DFT results

r2SCAN predicts that the (110) surface of Sc5MnCu4 in P4/mmm (6.7 Å film) (remark: doubtful) has a magnetization M of 0.38 Bohr magnetons per atom.
r²SCAN+SOC gives the (1 1 0) surface of monoclinic Pd8PtAs2 in C2/m (7.7-Å-thick slab) (remark: doubtful: it includes the strain energy of another functional's geometry) a surface energy per unit area of 1.41 J m-2.
r²SCAN+SOC predicts that Cu2GeSe3 in P31m has a N(E) within ~0.4 eV of EF of 0.438 states/eV per atom.
HISS gives tetragonal CuAg2SbTe4 in I-42m a N(E) within ~0.2 eV of EF of 0.095 states/eV per atom.
PBEsol gives rhombohedral SnZnO3 in R-3c an electron band mass of 0.15 m₀.
LDA gives triclinic NaIBr3 in P-1 a theoretical maximum gap around the Fermi energy of 1.523 eV and a theoretical electronic gap between occupied and empty levels of 1.523 eV.
PBEsol predicts that Sn substituting for As (site 1 of 3) in Zr2CuAs4 in P-4m2 (1 in 16) has a N(E) within ~0.4 eV of EF of 0.268 states/eV per atom.
HISS predicts that the (100) surface of La4HfAs5 in I4 (14.1 Å film) (remark: doubtful: it includes the strain energy of another functional's geometry) has a surface energy per unit area of 0.94 J m-2.
r2SCAN gives the (10-10) surface of hexagonal AgAu5 in P-62m (12.9-Å-thick slab) an average nearest-neighbor distance ⟨dNN⟩ of 2.797 Å, a film thickness (nucleus to nucleus) of 11.33 Å and a minimum distance between any two atoms of 2.728 Å.
r2SCAN predicts that monoclinic InAlSc8Se2S4 in C2/m has a ρ_calc of 4.134 g/cm³, an average nearest-neighbor distance ⟨dNN⟩ of 2.647 Å, an a-axis length of 13.37 Å, a cell parameter along the b axis of 7.387 Å, a c-axis lattice parameter of 7.869 Å and a conventional unit cell angle β of 125.5 deg.
PET-OMat-S (machine-learned potential) predicts that triclinic In2MgSeSTe2 in P1 has a G_VRH of 14.09 GPa, a Hill-averaged Young's modulus of 35.55 GPa, a maximum phonon frequency at Γ (simulation cell) of 301.8 cm-1, an enthalpy of mixing ΔH_mix from the C2 end members MgIn2Se2Te2 and MgIn2S2Te2 of 0.148 meV per atom, a Poisson's ratio νH in the Hill approximation of 0.262 and a longitudinal sound velocity vl (polycrystalline) of 3.103 km/s.
AM05 predicts that a W(Ti) center in Cu3Au-type Pt3Ti (site fraction 1/8) (remark: doubtful: it includes the strain energy of another functional's geometry) has a substitutional energy of 3.40 eV.